Computed values

We ran DFT (r2SCAN) on Fe₃PdPt₂ (Imma) (spin-polarized, FM) and found that its density of states within about 0.4 eV of the Fermi level is 0.630 states/eV per atom, its spin polarisation near the Fermi level is -57.28 % and its largest spin moment on one atom is 3.243 μB.
When HfMoTe₈Zr₂ (C2/m) is calculated with rev-vdW-DF2, the density of states within about 0.4 eV of the Fermi level is 0.553 states/eV per atom.
We ran v2-sregTM on Ni₄Pt (I4/mmm) (spin-polarized, FM) and found that its density of states within about 0.4 eV of the Fermi level is 1.283 states/eV per atom, its spin polarisation near the Fermi level is -62.94 % and its largest spin moment on one atom is 0.706 μB.
When Al₂Ru (Pnma) is calculated with optB88-vdW, the density of states within about 0.4 eV of the Fermi level is 0.403 states/eV per atom and the energy relative to the Fddd structure is 92.71 meV/atom.
We ran DFT (LDA) on PdSn3 (Cmce) (-1% biaxial strain in the (001) plane) and found that its density of states within about 0.4 eV of the Fermi level is 0.373 states/eV per atom.
We ran DFT (r2SCAN) on Ag₂Au₆CaSr₃ (F222) and found that its density of states within about 0.4 eV of the Fermi level is 0.337 states/eV per atom.
We ran HSE12 on C₄HfNbTaTi (P-1) (biaxial ε_∥ = -0.8%, (100) plane) and found that its density of states within about 0.4 eV of the Fermi level is 0.213 states/eV per atom.
We ran DFT (r2SCAN) on C6H14AgN4O12 (P-1) (-1% biaxial strain in the (001) plane) (remark: doubtful: the average over energy may be far from the value at the Fermi level itself, and can even change the other way) and found that its density of states within about 0.4 eV of the Fermi level is 0.083 states/eV per atom.